DFT results

| compound | symmetry | theory | magnetic moment per atom [μB per atom] | experiment |
|---|---|---|---|---|
| InLaSe₂ | Amm2 | r2SCAN+rVV10 | 0.00 | - |
| Zr₃Sc₄Ge₂N₁₀ | P3̄m1 | r²SCAN | 0.00 | - |
| MoCu₂O₄ | I4̄2d | r2SCAN+U | 0.00 | - |
| Sn₂Au₃Ge₃As₆ | I4̄3m | r²SCAN | 0.00 | - |
| BeB2 | P6/mmm | r²SCAN | 0.00 | - |
| IrSr₂O₄ | Pbam | r²SCAN | 0.00 | IrSr2O4 (I41/acd): saturation moment per atom 0.02 μB (weak ferromagnetic moment from spin canting, approximate) |
| SnGaLaSrO₆ | Pc | HSE06 | 0.00 | - |
| Cu₄Tl₃RbO₄ | Cm | r2SCAN+U | 0.00 | - |
| double perovskite WNiSr₂O₆ | I4/m | r2SCAN+U | 0.00 | - |
| In₇As₅S₃ | Cm | r2SCAN+rVV10 | 0.00 | - |
| VTaO₅ | Pnma | r2SCAN+D4 | 0.00 | - |
| AgGe₂SbTe₄ | R3̄m | r²SCAN | 0.00 | - |